Na2CuRhCl6 (R3) | PBEsol | electron effective mass 1.78 m_e
GeBi2STe3 (R3m) | rVV10 | computed band gap 0.28 eV
InGeI2Br (Cm) | PET-MAD-S 1.6 (machine-learned potential) | volume 37.0 Å³/atom
W4Nb7Mo (I4/mmm) | SevenNet-l3i5 (machine-learned potential) | volume 17.3 Å³/atom
Ag2Al2Se3Te (C2), -2% biaxial strain in the (001) plane | r²SCAN | lowest optical phonon at the zone centre (negative if imaginary) 21.87 cm⁻¹ | mean electronic relative permittivity 6.537 | long-wavelength refractive index (mean over directions) 2.557
SrCaAgAs (F-43m) | PBEsol | formation energy -0.70 eV/atom
MgTi2Pd3 (P4/mmm) | PBEsol | formation energy -0.60 eV/atom
SrCd2As2O8 (R-3) | r²SCAN | formation energy -1.77 eV/atom
Cd2YSbO6 (R3) | PBEsol | lowest optical phonon at the zone centre (negative if imaginary) 86.57 cm⁻¹ | mean electronic relative permittivity 4.667 | long-wavelength refractive index (mean over directions) 2.160 | birefringence (extraordinary less ordinary index) -0.057
ZrTiNi2Cu2In2 (P-4m2) | LDA (remark: doubtful: it includes the strain energy of another functional's geometry) | formation energy -0.34 eV/atom
Y3AuAl3Si2 (P-62m) | PET-OMat-S (machine-learned potential) (remark: without LO-TO splitting) | highest zone-center phonon 291 cm-1
K2Li2SeTe (P4mm) | r²SCAN (remark: doubtful) | hole mass (harmonic mean over directions) 0.783 m_e